According to HISS + one-dimensional multiphonon theory with HSE06 coupling, S replacing O (SO) in alpha-alumina (spin-polarized, total moment 0 μB at charge state +4 and 1 μB at charge state +3) (remark: it has rearranged away from the named sites; one charge is never the lowest (negative U); an unsure charge correction; the carrier changes its orbital on the way; from an extrapolated curve; other routes probably dominate; such values missed their lab check badly, and real capture can be far faster) has an electron capture cross-section σ$_n$ at 300 K via direct multiphonon emission, defect charge q = +4 before capture of 3.6e-21 cm².
At the BEEF-vdW on rev-vdW-DF2 geometries level, an ordered monolayer of the phosphonic acid C8H19O3P (R-PO(OH)2 → RPO3H* + ½ H2, R = octyl) on unmodified ruthenium (0001) (surface density 4.54 molecules per nm², 2 in each cell) (remark: this kind of calculation missed its lab check; such changes were mostly too negative) shows a ΔΦ of -2.49 eV.
According to DFT-HSE06, an O vacancy near the interface of SiO2 on Si0.75Ge0.25(110) strained to Si (0.6 Å into the amorphous SiO2 from interface 2, at a site bonded to 2 Si) (remark: one site in one model) has a total spin magnetisation in charge state +2 of 0.00 μB and a shortest Si-Si distance across the vacancy in charge state +2 of 4.73 angstrom.
At the r2SCAN+rVV10 level, the 180° wall between polar domains on the (10$\bar{1}$0) plane of wurtzite Al$_{0.250}$Ga$_{0.750}$N (IDB* zigzag wall, one random alloy configuration, 216-site supercell) shows a l$_{av}$(Ga), domain interior of 1.943 angstrom, a l$_{av}$(Al), domain interior of 1.893 angstrom, a ⟨d(Ga)⟩ at the DW of 1.937 angstrom and a ⟨d(Al)⟩ at the DW of 1.887 angstrom.
According to HSE06 on r2SCAN geometries, an O atom (bonded to 1 In and 3 Zn; 3.62 Å from the defect) at interstitial H (charge -1; as a hydroxyl; nearest metals Zn at 2.4 Å, Zn at 2.4 Å, Ga at 3.1 Å, In at 3.4 Å and Ga at 3.4 Å) in amorphous indium gallium zinc oxide with an atomic ratio of In:Ga:Zn = 1:1:4 (remark: such values missed their lab check; a learned potential made the glass; metals trap two of the electrons, and in HSE06 such forms are almost never as stable as charge +1) has a ¹⁷O quadrupole coupling C_Q (eQV_zz/h) of -2.49 MHz.
At the r2SCAN with semicore states level, an In atom (bonded to 5 O at 2.05 to 2.30 Å) in InGaZnO$_4$ (amorphous, low density, 5.24 g/cm³) (undefected host, quenched structure no. 3) (remark: such values missed their lab check, which had only other elements; a learned potential made the glass) shows a C_Q(¹¹⁵In) of -119 MHz.
At the DFT-r2SCAN level, wurtzite Al0.67Sc0.33N with B on 2.08% of the cation sites (stress-free, one quasi-random Al31Sc16BN48 cell) (remark: not checked against measurements) shows an a-axis lattice constant of 3.265 angstrom and a unit-cell dimension along the c axis of 4.977 angstrom.
At the DFT-PBEsol level, the Al vacancy on Al-terminated D513 Cu2Al3(0001) (unreconstructed surface) (remark: the same calculation in r2SCAN missed its lab check on pure metals' adatoms; another, rearranged cut of this plane is lower; this ideal face wouldn't be stable in equilibrium) shows a migration energy barrier of 0.57 eV and a ΔE$_f$ + ΔE$_m$ for diffusive transport, stoichiometric crystal at 300 °C of 1.98 eV.
At the DFT-HSE06 level, free-standing monolayer MoSSe (Janus 2H) (remark: such values missed their lab check) shows an E$_V$ relative to E$_{vac}$ of -6.07 eV.
According to HSE06 on r2SCAN+rVV10 geometries, a free-standing (001) film of 6 cation layers cut from monoclinic (P21/c) Hf0.5Zr0.5O2 (Hf and Zr in alternate planes, with 4 H2O taken up on each face per 27 Å² cell) (remark: this method missed its lab check; some molecules are loosely bound and turn easily; sensitive to the arrangement of H; the k-mesh can miss a band edge) has an IP (bulk VBM, higher-vacuum-level side) of 7.50 eV and an ionization energy (IE) from the bulk VBM to the lower of the two faces' vacuum levels of 6.04 eV.
According to B2GP-PLYP-D3(BJ)//ωB97X-D3(BJ), the gas-phase dissociative electron attachment e⁻ + GaMe3(PMe3) → GaMe2(PMe3) + CH3⁻ (remark: not checked against measurements) has a reaction threshold energy from thermochemistry at 0 K of 3.26 eV.
At the RPBE//rev-vdW-DF2 level, MoO(NH$_2$)(OH)*-to-MoO(H$_2$O)(NH)* conversion on Mo/N-terminated beta-Mo$_2$N(001) shows an E$_a$ from the adsorbed reactant of 1.08 eV.
At the HSE06 ΔSCF on r2SCAN+rVV10 geometries level, a surface O atom (bonded to H and 2 Zr; 0.1 Å above the adsorbate-free surface's top heavy atom) beside reacted HBr (split into Br (on Zr) and H (on O)) on bare ($\bar{1}$11) surface of monoclinic ZrO$_2$ (coverage = 0.75/nm2) (remark: its lab check passed, but had no case like this; other products may be lower) shows an O 1s core ionization energy (relative to the vacuum level of the surface with no adsorbate, calibrated using one experimental peak) of 536.67 eV and an O 1s binding energy shift relative to the substrate peak of 1.49 eV.
According to HSE06-D3(BJ)//r2SCAN+rVV10, the reaction O-[C6H11]* + MoO2Cl2 → O-MoOCl2(O[C6H11])* at a full inhibitor layer of 3-hexyne (bound by hexyne + H* → C6H11*; 2.7 per nm²), less one molecule per cell, on OH-terminated amorphous TiO$_2$ (4.1 OH nm⁻²) (1.46 nm² supercell) (remark: not checked against measurements; one patch of a glass that a learned potential made) has a TS energy relative to separated reactants of 0.51 eV, an activation barrier relative to the adsorbed state of 1.54 eV and a ΔE$_r$ for forming the adsorbed products from the non-interacting reactants of -1.13 eV.
According to r2SCAN-D4//ωB97X-D3(BJ), the gas-phase dissociative electron attachment e⁻ + MoCl3(OEt) → MoCl3⁻ + OEt (remark: not checked against measurements; a structure keeps a stray imaginary mode) has a reaction threshold energy from thermochemistry at 0 K of 1.04 eV.
According to transition-state theory on rev-vdW-DF2//r2SCAN+rVV10, the reaction O-H* + MoO2Cl2 → O-MoO2Cl* + HCl at a full inhibitor layer of methanesulfonic acid (bound by MeSO3H + OH* → CH3SO3* + H2O; 3.4 per nm²) on OH-terminated amorphous SiO$_2$ (4.1 OH nm⁻²) (A = 1.45 nm², P = 10 Pa) (remark: not checked against measurements; one patch of a glass that a learned potential made; the slab has a lower form; with estimated vibrations) has a log10 of the net rate per site in s⁻¹ at 250 °C, ignoring competing reactions of -16.4, a log10 of the net rate per site in s⁻¹ at 400 °C, ignoring competing reactions of -12.8 and a log10 of the net rate per site in s⁻¹ at 550 °C, ignoring competing reactions of -10.5.